At the HSE level, a (11-20)-oriented surface of Ga2Au2ScY (No. 164) (film 6.6 angstroms in thickness) (remark: doubtful: it includes the strain energy of another functional's geometry) shows a surface energy γ of 1.56 J/m².

According to r²SCAN+SOC, a (1 0 0)-oriented surface of Zn2Au5 (No. 15) (film 12.7 angstroms in thickness) (remark: doubtful: it includes the strain energy of another functional's geometry) has a surface energy γ of 1.23 J/m².

At the vdW-DF3-opt1 level, the (100) surface of LaCoAl (Pbcm) (16.7 Å film) (remark: doubtful: it includes the strain energy of another functional's geometry) shows a surface energy γ of 0.89 J/m².

According to MS-PBEl, a (0 0 1)-oriented surface of BiPtSe (No. 198) (film 6.4 angstroms in thickness) (remark: doubtful: it includes the strain energy of another functional's geometry) has a surface energy γ of 0.44 J/m².

At the HSE level, a (0 1 0)-oriented surface of ordered Rb0.2Na0.8I (No. 12) (film 9.3 angstroms in thickness) shows a surface energy γ of 0.17 J/m².

At the HSE12 level, a (1 0 0)-oriented surface of NbCs2SeCl5 (No. 107) (film 10.9 angstroms in thickness) (remark: doubtful: it includes the strain energy of another functional's geometry) shows a surface energy γ of 0.08 J/m².

According to MACE-MPA-0 (machine-learned potential), a (0 1 0)-oriented surface of AuV (No. 11) (film 5.5 angstroms in thickness) (remark: doubtful) has a surface energy γ of 1.09 J/m².

According to optB88-vdW, a (1 0 1)-oriented surface of Mo3Ta2 (No. 123) (film 12.5 angstroms in thickness) (remark: doubtful: it includes the strain energy of another functional's geometry) has a surface energy γ of 3.46 J/m².

At the r²SCAN+D3(BJ) level, a (11-20)-oriented surface of CuYMgP2 (No. 156) (film 4.0 angstroms in thickness) shows a surface energy γ of 1.22 J/m².

At the r²SCAN level, a (10-10)-oriented surface of MnSc6As2 (No. 189) (film 12.5 angstroms in thickness) shows a surface energy γ of 1.10 J/m².

According to PET-MAD-S 1.6 (machine-learned potential), a (0 1 0)-oriented surface of Au2RbPSe4 (No. 23) (film 12.0 angstroms in thickness) has a surface energy γ of 0.13 J/m².

At the PET-OMat-S (machine-learned potential) level, a (1 1 0)-oriented surface of Rh2ZrSc (No. 225) (film 9.1 angstroms in thickness) shows a surface energy γ of 1.34 J/m².

At the r²SCAN level, a (1 0 0)-oriented surface of ordered K0.5Li0.5CuCl2 (No. 23) (film 12.7 angstroms in thickness) shows a surface energy γ of 0.39 J/m².

According to optB88-vdW, a (0 0 1)-oriented surface of AuSr2 (No. 58) (film 6.7 angstroms in thickness) (remark: doubtful: it includes the strain energy of another functional's geometry) has a surface energy γ of 0.59 J/m².

At the GGA-PBEsol level, a (11-20)-oriented surface of InZn2Sb2 (No. 164) (film 6.5 angstroms in thickness) shows a surface energy γ of 0.51 J/m².

At the r²SCAN+rVV10 level, a (10-10)-oriented surface of ZnRhY (No. 189) (film 18.3 angstroms in thickness) shows a surface energy γ of 1.67 J/m².

At the PET-OMAD-S (machine-learned potential) level, a (0 1 0)-oriented surface of ZrTe2 (No. 12) (film 7.7 angstroms in thickness) shows a surface energy γ of 0.93 J/m².

At the GGA-PBEsol level, a (11-20)-oriented surface of SmNaTe2 (No. 166) (film 9.0 angstroms in thickness) shows a surface energy γ of 0.55 J/m².

At the GGA-PBEsol level, a (1 0 0)-oriented surface of CuNaF3 (No. 62) (film 5.6 angstroms in thickness) shows a surface energy γ of 0.35 J/m².

According to OFR2, a (1 0 0)-oriented surface of TiZr2Ge2 (No. 127) (film 10.4 angstroms in thickness) (remark: doubtful: it includes the strain energy of another functional's geometry) has a surface energy γ of 2.29 J/m².

According to r²SCAN, the (10-10) surface of Ag3AuSe2 (R32) (8.4 Å film) (remark: doubtful: it includes the strain energy of another functional's geometry) has a surface energy γ of 0.21 J/m².

At the PET-OMat-S (machine-learned potential) level, a (1 0 0)-oriented surface of BiPdCa (No. 62) (film 11.1 angstroms in thickness) shows a surface energy γ of 0.65 J/m².

At the HSE level, a (1 1 0)-oriented surface of In4Ni3 (No. 12) (film 7.8 angstroms in thickness) (remark: doubtful: it includes the strain energy of another functional's geometry) shows a surface energy γ of 1.11 J/m².

According to r²SCAN, the (11-20) surface of Ru2BiO6 (P-31m) (5.2 Å film) has a surface energy γ of 1.07 J/m².

At the GGA-PBEsol level, a (1 1 0)-oriented surface of GaPdNb (No. 107) (film 12.3 angstroms in thickness) shows a surface energy γ of 1.95 J/m².

At the mBEEF level, a (1 1 0)-oriented surface of In2Au5 (No. 15) (film 9.6 angstroms in thickness) (remark: doubtful: it includes the strain energy of another functional's geometry) shows a surface energy γ of 0.44 J/m².

At the GGA-PBEsol level, a (1 0 0)-oriented surface of Sn2MgSb2 (No. 36) (film 7.1 angstroms in thickness) shows a surface energy γ of 0.49 J/m².

According to r²SCAN+SOC, the (001) surface of Hf2ZnC (Cmcm) (4.5 Å film) (remark: doubtful: it includes the strain energy of another functional's geometry) has a surface energy γ of 1.85 J/m².

According to GGA-PBEsol, a (1 0 1)-oriented surface of Fe2EuP2 (No. 139) (film 10.6 angstroms in thickness) has a surface energy γ of 2.02 J/m².

At the BEEF-vdW level, a (0 0 1)-oriented surface of Cu5Pt6As (No. 71) (film 17.6 angstroms in thickness) (remark: doubtful: it includes the strain energy of another functional's geometry) shows a surface energy γ of 1.73 J/m².

According to HSE, a (1 0 0)-oriented surface of CrCuSr2O3S (No. 129) (film 7.7 angstroms in thickness) has a surface energy γ of 0.89 J/m².

According to PET-OMAD-S (machine-learned potential), a (1 1 0)-oriented surface of AlMoWTi (No. 216) (film 6.6 angstroms in thickness) has a surface energy γ of 2.31 J/m².